Relaxed structures from a DFT study of interstitial O near the interface of amorphous Al2O3 on amorphous SiO2

They can include metastable forms and reference structures, such as a clean host or a free molecule. Learned potentials proposed many of the starting structures, and made any amorphous part.

A periodic cell (Al52O149Si35), relaxed in r2SCAN:
236
Lattice="11 0 0 0 11 0 0 0 24.3453" pbc="T T T"
Al 5.348 1.002 0.059
Al 2.49 2.828 0.067
O 0.897 2.022 0.239
O 3.9 8.864 0.241
O 3.038 6.05 0.327
Si 7.026 7.512 0.258
O 4.127 2.203 0.432
Si 8.793 5.271 0.357
Al 5.91 4.864 0.564
Al 10.528 3.05 0.715
O 2.399 10.727 0.728
Al 0.721 0.386 0.974
O 9.117 1.974 1
O 7.582 4.405 1.078
O 5.985 6.591 1.164
Al 9.821 7.796 1.213
O 8.058 8.377 1.227
O 9.911 0.788 1.507
O 1.772 8.174 1.519
O 9.437 6.094 1.634
Al 3.815 10.084 1.613
O 5.161 0.225 1.7
O 2.549 3.495 1.735
Al 2.342 6.496 1.831
Al 4.145 2.926 2.125
O 5.375 4.135 2.062
O 10.848 3.58 2.348
Al 8.509 1.294 2.624
O 10.494 8.529 2.607
O 0.68 10.841 2.688
O 1.14 5.59 2.765
Al 7.395 9.135 2.824
O 7.479 10.88 2.807
Al 10.267 5.203 2.941
Al 5.357 6.841 2.897
O 5.777 8.521 2.904
Al 1.258 9.174 2.916
Al 7.079 4.158 2.97
O 7.061 2.311 3.082
Al 1.484 3.738 3.124
Al 5.904 0.894 3.25
O 3.594 6.583 3.181
O 3.09 9.816 3.187
O 4.373 2 3.608
O 8.707 4.444 3.659
O 1.575 2.072 3.929
O 6.298 5.664 3.893
Al 0.286 0.907 4.023
O 9.563 1.411 4.033
O 8.36 8.403 4.08
O 10.184 6.268 4.323
Al 10.168 8 4.335
O 2.718 4.143 4.369
O 0.957 8.539 4.537
Al 3.843 10.299 4.691
O 5.525 10.859 4.677
Al 3.009 5.815 4.753
Al 3.101 2.388 4.954
Al 9.116 5.196 5.331
Al 9.363 2.38 5.492
O 10.821 3.321 5.46
O 0.205 10.907 5.523
O 2.945 0.554 5.577
O 3.538 8.826 5.644
Al 6.191 5.962 5.732
O 4.378 5.733 5.801
Al 7.858 8.226 5.79
O 7.972 6.399 5.968
Al 1.855 8.344 5.995
O 8.328 3.676 6.06
O 1.973 6.604 6.128
O 7.951 10.051 6.112
Al 6.481 0.05 6.221
O 6.08 7.75 6.156
O 9.807 8.349 6.19
Al 9.663 10.428 6.488
Al 1.582 0.166 6.614
O 6.534 1.691 6.602
O 3.481 2.999 6.65
O 10.271 5.502 6.726
O 9.442 1.235 6.806
Al 4.712 8.539 6.911
O 6.068 4.625 7.013
Al 10.956 3.956 7.054
Al 7.07 3.196 7.159
Al 4.308 4.571 7.243
O 5.583 10.017 7.267
O 1.669 9.528 7.371
Al 9.807 6.935 7.614
O 1.252 1.471 7.725
O 1.528 4.254 7.698
Al 1.827 5.965 7.84
Al 2.502 2.825 8.25
O 10.117 10.478 8.224
O 3.531 5.889 8.329
Al 10.491 1.324 8.367
O 10.11 3.125 8.398
O 0.452 6.988 8.453
O 8.757 8.131 8.537
O 3.978 8.772 8.543
O 8.693 5.699 8.741
O 7.327 3.308 8.961
O 4.223 3.607 8.953
Al 2.409 9.406 9.028
Al 5.697 9.627 9.006
Al 8.928 9.714 9.268
O 7.312 10.393 9.348
Al 8.951 4.057 9.356
Al 7.726 7.001 9.396
O 6.201 7.917 9.593
O 5.044 0.142 9.717
Al 5.791 3.644 9.834
O 1.904 2.748 9.944
O 2.413 10.885 9.973
Al 3.685 5.348 10.124
O 10.818 1.051 10.205
O 1.736 5.471 10.168
Al 0.661 6.897 10.232
O 1.865 8.235 10.311
O 5.579 5.287 10.387
Al 6.656 0.659 10.525
Al 1.568 1.261 10.827
O 8.278 1.247 10.94
O 9.758 4.164 10.903
O 9.509 9.888 10.878
O 5.895 2.413 11.117
O 7.752 6.731 11.126
O 3.974 6.886 11.098
Al 4.011 10.849 11.108
Si 9.636 0.438 11.238
Al 5.827 6.971 11.185
O 10.289 7.261 11.162
Al 1.492 3.975 11.275
Si 2.913 8.002 11.616
O 3.302 4.163 11.682
O 3.665 9.345 11.874
O 5.795 10.921 11.947
O 3.078 1.007 12.067
Si 9.027 7.08 12.129
O 0.93 2.387 12.209
O 7.577 3.984 12.257
Si 9.158 4.303 12.403
Si 6.42 2.962 12.613
O 0.885 4.977 12.601
O 5.969 7.8 12.722
O 10.167 0.652 12.752
O 1.986 7.395 12.77
O 9.241 5.772 13.049
O 8.546 8.266 13.11
Si 10.782 2.038 13.341
O 5.292 3.868 13.339
Si 3.688 4.035 13.279
O 9.726 3.226 13.435
Si 6.073 0.238 13.511
O 6.843 1.685 13.521
Si 1.634 6.002 13.562
Si 3.224 1.119 13.702
Si 7.042 8.398 13.752
O 3.093 2.703 14.014
O 3.063 5.325 14.039
O 6.852 9.991 14.134
O 4.633 0.508 14.194
O 2.107 0.214 14.426
O 0.687 6.439 14.771
O 0.179 1.79 14.882
O 6.973 7.591 15.151
Si 1.053 0.63 15.586
O 0.179 10.383 16.077
Si 0.014 6.493 16.217
O 9.835 5.391 16.406
O 10.408 7.965 16.513
Si 6.864 7.741 16.748
O 1.858 1.22 16.838
O 7.17 9.328 17.066
O 5.406 7.247 17.24
O 1.173 6.198 17.287
Si 10.719 9.366 17.251
O 8.133 1.128 17.536
O 7.797 6.634 17.47
O 1.775 3.651 17.734
Si 8.855 5.448 17.705
O 8.217 3.938 17.925
O 3.221 8.293 17.911
Si 7.938 10.5 17.916
O 9.442 9.948 18.034
Si 1.962 2.116 18.157
Si 1.896 5.168 18.273
O 3.445 5.637 18.273
Si 4.227 7.072 18.298
O 0.814 9.194 18.412
Si 8.098 2.434 18.566
O 3.413 1.893 18.845
O 9.751 6.019 18.941
Si 2.276 8.993 19.014
O 0.877 1.579 19.262
O 7.084 10.554 19.286
O 6.726 2.188 19.421
O 2.883 10.408 19.455
O 9.263 2.337 19.713
O 1.119 5.185 19.709
O 4.699 7.214 19.855
Si 3.471 0.784 20.031
Si 6.5 0.761 20.187
Si 10.661 5.682 20.237
O 2.283 7.997 20.295
O 4.955 0.583 20.522
Si 0.929 1.368 20.881
O 9.724 4.623 21.005
Si 9.629 3.05 21.135
Si 3.624 7.47 21.062
O 2.511 1.292 21.26
O 10.903 6.795 21.351
O 0.236 0.031 21.459
O 7.237 0.615 21.589
O 0.109 2.557 21.588
O 4.258 8.662 21.947
O 3.353 6.174 21.96
O 9.952 8.982 22.204
O 8.534 2.74 22.277
Si 0.008 7.786 22.597
Si 10.38 10.438 22.699
Si 7.927 1.345 22.832
O 1.532 8.27 22.858
O 9.177 0.372 23.192
O 2.517 3.978 23.165
Si 3.463 5.278 23.307
Si 4.874 9.216 23.298
O 4.967 10.791 23.272
O 5.028 4.833 23.476
O 6.305 8.489 23.591
O 7.911 6.362 23.846
O 6.895 1.624 24.023
O 9.913 4.338 24.093
O 10.476 7.313 24.052
O 0.264 10.19 24.081
Al 1.98 9.094 24.302

A periodic cell (Al52O149Si35, charge -1, net moment 1 μB), relaxed in r2SCAN:
236
Lattice="11 0 0 0 11 0 0 0 24.3453" pbc="T T T"
Al 5.293 1.026 0.002
Al 2.41 2.859 0.057
O 0.886 1.998 0.211
Si 7.071 7.462 0.241
O 3.924 8.834 0.228
O 3.046 6.029 0.302
O 4.043 2.18 0.407
Si 8.836 5.197 0.378
Al 5.901 4.847 0.568
O 2.414 10.696 0.707
Al 10.358 2.793 0.871
Al 0.738 0.389 1.048
O 8.66 2.279 1.074
O 7.556 4.459 1.127
O 5.988 6.585 1.144
Al 9.863 7.771 1.189
O 8.094 8.349 1.203
O 1.787 8.126 1.495
O 9.483 6.079 1.623
Al 3.845 10.077 1.583
O 5.176 0.243 1.656
O 10.17 1.021 1.722
O 2.526 3.515 1.732
Al 2.357 6.452 1.815
O 5.353 4.088 2.044
Al 4.108 2.89 2.098
O 10.834 3.587 2.396
Al 8.546 1.329 2.576
O 10.523 8.504 2.595
O 7.505 10.887 2.74
O 1.17 5.596 2.813
Al 7.436 9.145 2.784
O 0.842 10.776 2.753
Al 10.267 5.19 2.948
Al 5.38 6.843 2.876
O 5.827 8.513 2.893
Al 1.307 9.109 2.912
Al 7.072 4.123 2.975
Al 1.461 3.722 3.126
Al 5.924 0.887 3.225
O 7.031 2.305 3.197
O 3.618 6.569 3.155
O 3.172 9.731 3.16
O 4.32 1.948 3.577
O 8.691 4.45 3.679
Al 0.21 0.891 3.938
O 6.284 5.651 3.884
O 1.517 2.066 3.951
O 9.479 1.353 4.107
O 8.384 8.421 4.067
O 10.184 6.262 4.331
Al 10.181 7.993 4.32
O 2.718 4.113 4.367
O 0.968 8.518 4.539
Al 3.002 5.794 4.706
Al 3.857 10.294 4.662
O 5.542 10.856 4.665
Al 3.071 2.36 4.93
Al 9.114 5.184 5.331
Al 9.333 2.375 5.506
O 10.776 3.341 5.471
O 0.171 10.906 5.505
O 2.942 0.534 5.558
O 3.545 8.83 5.639
Al 6.18 5.953 5.715
O 4.361 5.721 5.782
Al 7.858 8.222 5.764
O 7.964 6.394 5.959
Al 1.87 8.34 5.985
O 8.312 3.679 6.092
O 1.973 6.597 6.101
O 6.076 7.744 6.146
O 7.947 10.044 6.118
Al 6.481 0.052 6.209
O 9.802 8.335 6.191
Al 9.655 10.446 6.475
Al 1.556 0.166 6.569
O 3.463 2.983 6.648
O 6.508 1.677 6.656
O 10.266 5.508 6.739
O 9.422 1.243 6.841
Al 4.717 8.543 6.898
O 6.046 4.626 7.021
Al 10.931 3.955 7.062
Al 7.046 3.195 7.167
Al 4.285 4.565 7.219
O 5.59 10.014 7.263
O 1.665 9.53 7.354
Al 9.807 6.958 7.589
O 1.244 1.455 7.718
O 1.51 4.25 7.7
Al 1.81 5.962 7.789
Al 2.481 2.816 8.235
O 10.117 10.47 8.22
O 3.505 5.886 8.315
Al 10.485 1.319 8.364
O 10.112 3.124 8.42
O 0.457 6.99 8.44
O 8.763 8.128 8.549
O 3.977 8.775 8.536
O 8.679 5.692 8.74
O 7.314 3.304 8.973
O 4.203 3.616 8.96
Al 2.402 9.411 9.005
Al 5.693 9.627 8.997
Al 8.927 9.715 9.262
Al 8.938 4.056 9.353
Al 7.723 6.997 9.386
O 7.307 10.388 9.359
O 6.197 7.913 9.588
O 5.037 0.14 9.717
Al 5.776 3.642 9.829
O 1.894 2.742 9.942
O 2.406 10.88 9.973
Al 3.67 5.339 10.101
O 10.807 1.045 10.211
O 1.726 5.465 10.191
Al 0.66 6.894 10.213
O 1.86 8.237 10.296
O 5.569 5.282 10.388
Al 6.647 0.656 10.523
Al 1.556 1.256 10.82
O 9.735 4.159 10.908
O 9.502 9.885 10.879
O 8.265 1.24 10.96
O 5.883 2.414 11.121
O 7.749 6.728 11.12
O 3.967 6.881 11.079
Al 3.997 10.843 11.102
Si 9.627 0.433 11.243
Al 5.819 6.964 11.171
O 10.296 7.251 11.16
Al 1.486 3.971 11.278
Si 2.907 7.996 11.595
O 3.293 4.151 11.689
O 3.66 9.336 11.87
O 5.78 10.922 11.946
O 3.063 0.992 12.075
Si 9.027 7.074 12.118
O 0.922 2.381 12.209
O 7.561 3.987 12.279
Si 9.143 4.3 12.407
Si 6.406 2.959 12.616
O 0.879 4.957 12.623
O 5.964 7.792 12.712
O 10.161 0.647 12.759
O 1.986 7.384 12.751
O 9.235 5.771 13.049
O 8.544 8.264 13.097
Si 10.775 2.037 13.342
Si 3.675 4.029 13.283
O 9.714 3.22 13.437
O 5.279 3.859 13.351
Si 6.061 0.234 13.507
O 6.826 1.681 13.526
Si 1.631 6.002 13.557
Si 3.212 1.11 13.708
Si 7.04 8.393 13.736
O 3.083 2.694 14.02
O 3.057 5.322 14.045
O 6.845 9.985 14.123
O 4.622 0.496 14.198
O 2.099 0.212 14.449
O 0.694 6.479 14.762
O 0.179 1.802 14.884
O 6.977 7.589 15.138
Si 1.048 0.649 15.605
O 0.155 10.419 16.11
Si 0.036 6.507 16.215
O 9.838 5.421 16.373
O 10.461 7.983 16.558
Si 6.878 7.751 16.734
O 1.861 1.243 16.851
O 7.205 9.336 17.039
O 5.418 7.256 17.224
O 1.194 6.16 17.264
Si 10.741 9.391 17.293
O 8.191 1.131 17.548
O 7.812 6.65 17.46
Si 8.863 5.454 17.677
O 1.734 3.63 17.832
O 8.211 3.948 17.861
O 3.217 8.266 17.887
Si 7.952 10.504 17.919
O 9.448 9.93 18.084
Si 1.953 2.086 18.209
Si 1.905 5.167 18.297
O 3.462 5.615 18.25
Si 4.237 7.056 18.279
O 0.865 9.27 18.433
Si 8.146 2.461 18.553
O 3.415 1.892 18.881
O 9.762 5.99 18.919
Si 2.329 9.005 19.014
O 7.027 10.566 19.239
O 0.894 1.469 19.294
O 6.787 2.205 19.419
O 3.026 10.382 19.448
O 9.337 2.457 19.668
O 1.147 5.277 19.733
O 4.716 7.197 19.83
Si 3.514 0.782 20.067
Si 6.545 0.783 20.191
Si 10.673 5.754 20.24
O 2.318 8.004 20.285
O 5.004 0.679 20.583
Si 0.937 1.347 20.931
Si 9.689 3.118 21.127
O 9.789 4.699 21.065
Si 3.652 7.461 21.052
O 2.522 1.229 21.287
O 10.856 6.96 21.262
O 7.382 0.592 21.53
O 0.174 2.619 21.539
O 0.192 0.084 21.59
O 3.362 6.17 21.942
O 4.303 8.64 21.93
O 8.563 2.773 22.215
O 9.877 9.055 22.291
Si 10.979 7.865 22.581
Si 7.919 1.414 22.812
O 1.506 8.365 22.814
Si 10.324 10.494 22.833
O 2.539 3.969 23.119
O 9.141 0.465 23.33
Si 3.482 5.259 23.286
Si 4.912 9.174 23.298
O 5.016 10.746 23.258
O 5.05 4.836 23.456
O 6.34 8.434 23.568
O 6.743 1.762 23.826
O 7.967 6.311 23.848
O 10.516 7.294 24.018
O 9.941 4.213 24.185
O 0.197 10.173 24.195
Al 1.981 9.085 24.307

A periodic cell (Al52O149Si35, net moment 2 μB), relaxed in r2SCAN:
236
Lattice="11 0 0 0 11 0 0 0 24.3453" pbc="T T T"
Al 5.366 1.039 0.101
Al 2.472 2.864 0.146
Al 1.847 8.97 0.079
Si 9.011 5.482 0.31
Si 7.02 7.577 0.291
O 3.827 8.922 0.254
O 0.945 2.055 0.361
O 3.041 6.075 0.364
O 4.118 2.216 0.476
Al 6.104 4.978 0.499
O 10.907 9.477 0.535
O 2.163 10.66 0.644
Al 0.404 0.313 0.779
Al 10.475 2.919 0.812
O 7.745 4.54 1.113
Al 9.929 8.011 1.114
O 9.664 1.387 1.204
O 5.989 6.667 1.219
O 8.079 8.432 1.229
Al 3.643 10.232 1.538
O 5.112 0.227 1.717
O 9.524 6.257 1.683
O 1.812 8.106 1.664
O 2.601 3.588 1.808
Al 2.415 6.467 1.915
O 5.482 4.178 1.968
Al 4.214 3.018 2.121
O 10.832 3.617 2.423
Al 8.559 1.257 2.557
O 0.516 10.914 2.619
O 10.494 8.497 2.7
O 1.172 5.588 2.841
O 7.512 10.867 2.793
Al 7.136 4.184 2.868
Al 10.335 5.287 2.906
Al 5.411 6.835 2.949
Al 7.441 9.113 2.862
Al 1.182 9.253 2.912
O 7.149 2.328 2.99
O 5.846 8.492 3.081
Al 5.939 0.913 3.22
Al 1.495 3.724 3.187
O 3.657 6.537 3.247
O 3.024 9.95 3.161
O 4.45 2.089 3.613
O 8.75 4.54 3.66
O 6.359 5.619 3.923
Al 0.299 0.92 3.998
O 9.573 1.418 4.012
O 1.601 2.073 3.991
O 8.4 8.393 4.135
O 10.22 6.257 4.377
Al 10.197 8.02 4.389
O 2.708 4.148 4.455
O 0.983 8.579 4.567
Al 3.875 10.312 4.649
O 5.554 10.899 4.663
Al 3.053 5.809 4.817
Al 3.164 2.397 4.977
O 10.77 3.408 5.445
Al 9.19 5.154 5.401
Al 9.373 2.358 5.489
O 0.233 10.933 5.519
O 3.008 0.565 5.586
O 3.591 8.834 5.611
O 4.437 5.723 5.836
Al 6.255 5.94 5.769
Al 7.891 8.217 5.833
O 8.323 3.655 6.034
O 8.034 6.378 5.993
Al 1.91 8.364 5.995
O 7.987 10.054 6.127
Al 6.508 0.049 6.209
O 2.023 6.626 6.175
O 6.134 7.722 6.223
O 9.844 8.347 6.236
Al 9.702 10.431 6.496
Al 1.625 0.185 6.596
O 6.577 1.681 6.619
O 3.549 2.994 6.684
O 9.486 1.242 6.813
O 10.316 5.504 6.788
Al 4.746 8.545 6.9
Al 0.009 3.947 7.075
O 6.117 4.626 7.065
Al 7.098 3.184 7.182
Al 4.356 4.575 7.286
O 5.616 10.018 7.262
O 1.715 9.549 7.365
O 1.281 1.492 7.711
O 1.582 4.261 7.697
Al 9.838 6.951 7.658
Al 1.865 5.976 7.899
O 10.147 10.482 8.232
Al 2.551 2.828 8.262
Al 10.53 1.323 8.377
O 10.143 3.13 8.406
O 3.577 5.895 8.363
O 0.478 7.007 8.493
O 4.009 8.769 8.533
O 8.768 8.136 8.561
O 8.717 5.71 8.777
O 7.369 3.305 8.982
O 4.267 3.618 8.987
Al 2.443 9.407 9.027
Al 5.726 9.632 9.007
Al 8.948 9.726 9.272
O 7.338 10.41 9.343
Al 8.986 4.063 9.374
Al 7.742 7.011 9.437
O 5.073 0.145 9.719
O 6.225 7.942 9.652
O 1.929 2.754 9.944
Al 5.838 3.662 9.859
O 2.441 10.886 9.97
O 10.85 1.05 10.207
Al 3.732 5.359 10.157
O 1.766 5.483 10.165
Al 0.689 6.913 10.274
O 1.908 8.241 10.33
O 5.626 5.304 10.421
Al 6.684 0.667 10.531
Al 1.601 1.266 10.828
O 8.308 1.257 10.937
O 9.785 4.173 10.92
O 9.526 9.892 10.884
O 5.925 2.421 11.132
O 4.012 6.893 11.144
Al 4.044 10.852 11.108
Si 9.661 0.442 11.237
O 7.784 6.763 11.171
O 10.323 7.282 11.214
Al 1.517 3.982 11.277
Al 5.866 6.99 11.253
Si 2.945 8.013 11.644
O 3.324 4.173 11.692
O 3.699 9.357 11.895
O 3.119 1.034 12.038
O 5.83 10.925 11.953
O 0.953 2.393 12.207
Si 9.058 7.098 12.181
O 7.599 3.993 12.275
Si 9.181 4.31 12.42
Si 6.439 2.972 12.631
O 0.908 4.994 12.593
O 10.189 0.654 12.748
O 2.011 7.404 12.793
O 6.011 7.774 12.823
O 9.267 5.773 13.077
O 8.577 8.264 13.188
Si 10.803 2.038 13.339
Si 3.701 4.033 13.292
O 9.752 3.228 13.443
O 5.306 3.876 13.352
Si 6.087 0.247 13.521
O 6.851 1.695 13.54
Si 1.649 6.005 13.577
Si 3.231 1.111 13.678
Si 7.077 8.416 13.842
O 3.103 2.692 14.008
O 3.071 5.318 14.056
O 4.633 0.498 14.185
O 6.878 10.02 14.163
O 2.079 0.175 14.311
O 0.693 6.427 14.784
O 0.189 1.769 14.876
O 7.02 7.714 15.298
Si 1.087 0.597 15.528
O 0.217 10.393 16.117
Si 10.982 6.496 16.215
O 9.769 5.429 16.383
O 10.385 7.979 16.479
O 2.019 1.23 16.666
Si 6.839 7.782 16.898
O 1.105 6.167 17.315
O 5.396 7.157 17.287
Si 10.683 9.364 17.253
O 7.022 9.354 17.379
O 8.095 1.13 17.576
O 1.622 3.616 17.619
O 7.822 6.699 17.593
Si 8.816 5.437 17.703
O 8.126 3.947 17.825
O 3.078 8.004 17.834
Si 1.864 2.084 18.011
O 9.4 9.943 18.023
Si 7.913 10.548 18.097
Si 1.849 5.089 18.236
O 3.432 5.455 18.236
Si 4.179 6.906 18.29
O 0.746 9.106 18.428
Si 7.946 2.485 18.527
O 0.661 1.426 18.903
O 3.214 1.93 18.889
Si 2.258 8.895 18.887
O 3.003 10.316 18.897
O 9.732 5.821 18.983
O 6.457 2.272 19.165
O 7.242 10.779 19.575
O 1.146 5.104 19.707
Si 3.317 0.595 19.809
O 8.986 2.442 19.796
O 4.613 7.133 19.848
Si 6.298 0.986 20.16
O 4.798 0.466 20.346
Si 10.689 5.579 20.258
O 2.303 8.151 20.33
Si 0.633 1.071 20.498
O 10.523 10.935 20.818
O 2.149 0.674 20.948
Si 3.604 7.508 21.079
Si 9.663 2.978 21.181
O 9.847 4.556 21.176
O 10.927 6.804 21.247
O 0.159 2.374 21.315
O 6.673 1.48 21.628
O 3.308 6.237 22.012
O 4.275 8.686 21.955
O 9.837 8.857 22.239
Si 9.96 10.444 22.268
O 8.825 2.567 22.499
Si 10.885 7.67 22.587
O 8.497 10.98 22.688
Si 7.745 1.404 22.813
O 1.357 8.184 22.986
O 2.589 3.994 23.215
Si 3.501 5.318 23.342
Si 4.829 9.261 23.332
O 4.971 10.841 23.298
O 0.044 10.987 23.351
O 5.08 4.935 23.491
O 6.259 8.544 23.647
O 7.793 6.352 23.867
O 10.215 6.981 23.936
O 6.972 1.632 24.207
O 9.981 4.294 24.223

A periodic cell (Al52O149Si35), relaxed in r2SCAN:
236
Lattice="11 0 0 0 11 0 0 0 24.3453" pbc="T T T"
Al 5.235 1.129 0.109
Al 2.415 8.354 0.091
Al 2.373 2.979 0.189
O 2.841 6.362 0.214
Si 7.072 7.313 0.253
O 0.97 1.958 0.396
Si 8.884 5.117 0.433
O 4.21 8.734 0.363
Al 6.001 4.493 0.477
O 3.814 2.066 0.624
O 2.373 10.267 0.615
Al 0.886 0.204 0.757
Al 10.445 2.776 0.889
O 6.051 6.388 1.147
O 9.396 1.473 1.202
O 7.673 4.284 1.18
Al 9.811 7.742 1.233
O 8.044 8.234 1.248
O 9.548 6.014 1.646
Al 3.844 10.04 1.615
O 5.141 0.249 1.712
O 1.858 7.953 1.733
O 2.567 3.818 1.798
Al 2.345 6.242 1.957
O 5.411 3.993 2.062
Al 4.055 2.946 2.236
O 10.867 3.535 2.424
O 0.602 10.841 2.501
Al 8.487 1.209 2.614
O 10.484 8.522 2.596
Al 5.406 6.694 2.846
Al 7.364 9.044 2.812
O 7.461 10.791 2.788
O 5.76 8.395 2.899
Al 1.242 9.165 2.872
Al 7.098 4.079 3.006
Al 10.272 5.141 3.024
O 1.135 5.537 3.035
O 7.082 2.236 3.135
O 3.664 6.374 3.179
O 3.062 9.878 3.18
Al 5.895 0.861 3.267
Al 1.447 3.686 3.261
O 4.379 1.976 3.668
O 8.724 4.364 3.721
Al 0.314 0.84 3.925
O 1.639 1.977 3.885
O 6.325 5.565 3.92
O 9.597 1.331 3.985
O 8.345 8.378 4.09
O 10.098 6.275 4.34
Al 10.158 7.999 4.33
O 2.735 4.044 4.463
O 0.947 8.541 4.514
Al 3.837 10.272 4.697
O 5.523 10.811 4.678
Al 2.995 5.741 4.781
Al 3.134 2.318 5.017
Al 9.404 2.373 5.41
O 10.878 3.316 5.402
Al 9.082 5.193 5.365
O 0.233 10.877 5.463
O 2.968 0.518 5.619
O 3.523 8.791 5.627
Al 6.179 5.932 5.745
O 4.37 5.697 5.827
Al 7.848 8.21 5.799
O 7.956 6.385 6.022
Al 1.835 8.315 5.974
O 8.377 3.638 6.092
O 1.961 6.576 6.131
O 6.063 7.727 6.144
O 7.95 10.035 6.115
Al 6.478 0.023 6.223
O 9.811 8.345 6.186
Al 9.671 10.418 6.445
Al 1.57 0.133 6.604
O 6.534 1.662 6.604
O 9.485 1.23 6.739
O 3.514 2.943 6.706
O 10.271 5.479 6.73
Al 4.696 8.511 6.9
Al 10.966 3.93 7.022
O 6.078 4.584 7.015
Al 7.092 3.159 7.16
Al 4.319 4.542 7.273
O 5.571 9.987 7.258
O 1.655 9.495 7.362
Al 9.799 6.915 7.617
O 1.249 1.447 7.71
O 1.536 4.231 7.682
Al 1.827 5.943 7.854
O 10.102 10.476 8.19
Al 10.489 1.309 8.336
Al 2.497 2.799 8.253
O 3.534 5.88 8.338
O 10.121 3.108 8.377
O 0.444 6.967 8.461
O 8.741 8.116 8.525
O 3.972 8.746 8.536
O 8.698 5.692 8.761
O 7.346 3.29 8.963
O 4.237 3.623 8.987
Al 2.401 9.376 9.02
Al 5.687 9.609 8.998
Al 8.913 9.709 9.231
Al 8.97 4.043 9.345
O 7.302 10.395 9.316
Al 7.723 6.994 9.415
O 6.201 7.921 9.63
O 5.035 0.125 9.708
Al 5.819 3.651 9.839
O 1.907 2.726 9.94
O 2.403 10.854 9.968
Al 3.706 5.332 10.129
O 10.813 1.03 10.181
O 1.738 5.452 10.164
Al 0.66 6.876 10.239
O 1.874 8.207 10.315
O 5.609 5.293 10.401
Al 6.65 0.651 10.507
Al 1.561 1.237 10.813
O 9.493 9.868 10.845
O 8.275 1.232 10.922
O 9.777 4.152 10.893
O 5.897 2.406 11.11
O 7.764 6.748 11.15
O 3.987 6.866 11.127
Al 4.008 10.827 11.099
Si 9.63 0.416 11.209
Al 5.843 6.972 11.232
O 10.306 7.254 11.189
Al 1.497 3.957 11.271
Si 2.916 7.982 11.625
O 3.307 4.151 11.68
O 3.673 9.326 11.877
O 5.802 10.909 11.935
O 3.085 0.998 12.045
O 0.927 2.363 12.196
O 7.582 3.98 12.229
Si 9.042 7.075 12.154
Si 9.164 4.289 12.389
Si 6.425 2.961 12.6
O 0.893 4.955 12.603
O 10.163 0.623 12.723
O 1.987 7.38 12.781
O 6 7.764 12.801
O 9.248 5.75 13.053
O 8.573 8.248 13.159
Si 10.771 2.009 13.317
O 5.301 3.869 13.332
Si 3.695 4.026 13.275
O 9.716 3.197 13.414
Si 6.082 0.241 13.495
O 6.846 1.688 13.511
Si 1.637 5.982 13.566
Si 3.231 1.107 13.679
Si 7.074 8.412 13.807
O 3.1 2.688 14
O 3.068 5.31 14.042
O 6.882 10.016 14.13
O 4.639 0.498 14.177
O 2.105 0.196 14.382
O 0.687 6.406 14.78
O 0.157 1.754 14.858
O 7.029 7.723 15.272
Si 1.082 0.637 15.559
O 0.257 10.4 16.141
Si 0.011 6.529 16.22
O 10.383 8.006 16.448
O 9.823 5.451 16.466
O 1.934 1.308 16.735
Si 6.867 7.84 16.867
O 1.168 6.274 17.308
O 5.416 7.255 17.283
O 7.074 9.425 17.309
Si 10.705 9.366 17.251
O 8.144 1.199 17.575
O 1.714 3.72 17.647
O 7.832 6.758 17.586
Si 8.871 5.547 17.781
O 3.17 8.222 17.89
O 8.222 4.038 17.971
O 9.444 9.99 18.021
Si 1.921 2.189 18.065
Si 7.964 10.598 18.052
Si 1.878 5.203 18.263
O 3.445 5.625 18.311
Si 4.22 7.062 18.318
O 0.731 9.054 18.445
Si 8.042 2.531 18.569
O 3.339 2.01 18.834
O 9.78 6.088 19.021
Si 2.237 8.989 18.951
O 0.793 1.603 19.102
O 2.787 10.48 19.101
O 6.567 2.314 19.245
O 7.316 10.783 19.542
O 1.121 5.173 19.705
O 9.116 2.396 19.805
Si 3.381 0.754 19.86
O 4.694 7.279 19.868
Si 6.376 0.968 20.143
O 4.877 0.439 20.259
Si 10.697 5.7 20.303
O 2.335 8.186 20.356
Si 0.834 1.357 20.721
O 2.393 1.092 21.121
O 9.7 4.67 21.062
Si 3.653 7.577 21.089
O 10.879 0.177 21.248
Si 9.695 3.092 21.162
O 0.237 2.676 21.424
O 0.077 6.722 21.46
O 6.71 1.338 21.661
O 3.336 6.25 21.94
O 4.32 8.698 22.048
O 10.046 8.919 22.037
O 8.805 2.633 22.433
Si 10.151 10.442 22.505
Si 0.085 7.822 22.628
Si 7.867 1.381 22.737
O 8.638 10.997 22.755
O 1.581 8.331 22.945
O 2.416 4.107 23.266
Si 3.38 5.391 23.309
Si 5.084 9.181 23.364
O 5.219 10.763 23.403
O 6.449 8.31 23.518
O 4.892 4.925 23.596
O 6.066 2.715 23.901
O 8.014 6.177 23.871
O 10.88 10.523 23.915
O 10.503 7.389 24.069
O 7.108 1.652 24.244
O 9.985 4.133 24.227
